PET-OMAD-S (machine-learned potential) run on Sr2SnAgN (strontium tin silver nitride) [P4/mmm, tetragonal] finished: elastic constant C44 = 27.66 GPa, Poisson's ratio (Hill average) = 0.262, longitudinal speed of sound in a polycrystal = 3.924 km/s, transverse speed of sound in a polycrystal = 2.228 km/s, elastic Debye temperature = 255.3 K
SevenNet-0 (machine-learned potential) run on intermetallic ZrNiCdAl [P-6m2, hexagonal] finished: elastic constant C44 = 30.81 GPa, Poisson's ratio (Hill average) = 0.392, longitudinal speed of sound in a polycrystal = 4.337 km/s, transverse speed of sound in a polycrystal = 1.828 km/s, elastic Debye temperature = 236.1 K
MACE-MPA-0 (machine-learned potential) run on Rb2MnCl5Br [I4mm, tetragonal] finished: elastic constant C44 = 7.75 GPa, Poisson's ratio (Hill average) = 0.255, longitudinal speed of sound in a polycrystal = 2.705 km/s, transverse speed of sound in a polycrystal = 1.552 km/s, elastic Debye temperature = 166.0 K
PET-MAD-S 1.6 (machine-learned potential) run on TlCdRhI6 [P312] finished: elastic constant C44 = 7.10 GPa, Poisson's ratio (Hill average) = 0.316, longitudinal speed of sound in a polycrystal = 2.010 km/s, transverse speed of sound in a polycrystal = 1.043 km/s, elastic Debye temperature = 101.8 K
PET-MAD-S 1.6 (machine-learned potential) run on MgScTi2N (magnesium scandium titanium nitride) [P4/mmm, tetragonal] finished: elastic constant C44 = 71.47 GPa, Poisson's ratio (Hill average) = 0.281, longitudinal speed of sound in a polycrystal = 7.199 km/s, transverse speed of sound in a polycrystal = 3.976 km/s, elastic Debye temperature = 526.0 K
PET-OMat-S (machine-learned potential) run on Ag2ZnSiTe4 [I-4] finished: elastic constant C44 = 22.03 GPa, Poisson's ratio (Hill average) = 0.329, longitudinal speed of sound in a polycrystal = 3.358 km/s, transverse speed of sound in a polycrystal = 1.695 km/s, elastic Debye temperature = 180.6 K
DFT (PBEsol) run on NaN3 (sodium nitride) [R-3m, rhombohedral] finished: elastic constant C44 = -0.66 GPa
MACE-MPA-0 (machine-learned potential) run on ZrInSeS [R3m, rhombohedral] finished: elastic constant C44 = 3.73 GPa, Poisson's ratio (Hill average) = 0.301, longitudinal speed of sound in a polycrystal = 2.788 km/s, transverse speed of sound in a polycrystal = 1.487 km/s, elastic Debye temperature = 170.4 K
PET-OMat-S (machine-learned potential) run on intermetallic YCo2Zn [R3m, rhombohedral] finished: elastic constant C44 = 35.59 GPa, Poisson's ratio (Hill average) = 0.300, longitudinal speed of sound in a polycrystal = 4.639 km/s, transverse speed of sound in a polycrystal = 2.479 km/s, elastic Debye temperature = 320.5 K
Stillinger-Weber (force field) run on Cd4Hg2SSe5 [P3m1, trigonal] finished: elastic constant C44 = 24.93 GPa, Poisson's ratio (Hill average) = 0.282, longitudinal speed of sound in a polycrystal = 3.760 km/s, transverse speed of sound in a polycrystal = 2.071 km/s, elastic Debye temperature = 228.1 K
HSE06 hybrid DFT run on BeAg2SnTe4 [I-42m] finished: elastic constant C44 = 23.30 GPa, Poisson's ratio (Hill average) = 0.321, longitudinal speed of sound in a polycrystal = 3.423 km/s, transverse speed of sound in a polycrystal = 1.758 km/s, elastic Debye temperature = 188.1 K
Stillinger-Weber (force field) run on Hg3ZnSTe3 [R3m, rhombohedral] finished: elastic constant C44 = 15.08 GPa, Poisson's ratio (Hill average) = 0.347, longitudinal speed of sound in a polycrystal = 3.094 km/s, transverse speed of sound in a polycrystal = 1.499 km/s, elastic Debye temperature = 161.5 K
PET-MAD-S 1.6 (machine-learned potential) run on Ag2ZnHfTe4 (silver zinc hafnium telluride) [I-42m, tetragonal] finished: elastic constant C44 = 8.92 GPa, Poisson's ratio (Hill average) = 0.423, longitudinal speed of sound in a polycrystal = 2.995 km/s, transverse speed of sound in a polycrystal = 1.094 km/s, elastic Debye temperature = 116.5 K
PET-MAD-S 1.6 (machine-learned potential) run on intermetallic Ti3Ru2Cu [P4/mmm, tetragonal] finished: elastic constant C44 = 67.72 GPa, Poisson's ratio (Hill average) = 0.289, longitudinal speed of sound in a polycrystal = 5.424 km/s, transverse speed of sound in a polycrystal = 2.955 km/s, elastic Debye temperature = 402.3 K
PET-MAD-S 1.6 (machine-learned potential) run on Ca2CdSe2F2 [P-4m2] finished: elastic constant C44 = 27.39 GPa, Poisson's ratio (Hill average) = 0.286, longitudinal speed of sound in a polycrystal = 4.623 km/s, transverse speed of sound in a polycrystal = 2.529 km/s, elastic Debye temperature = 309.0 K
SevenNet-0 (machine-learned potential) run on CsCaCO3F [P-6m2] finished: elastic constant C44 = 17.01 GPa, Poisson's ratio (Hill average) = 0.333, longitudinal speed of sound in a polycrystal = 4.431 km/s, transverse speed of sound in a polycrystal = 2.215 km/s, elastic Debye temperature = 288.8 K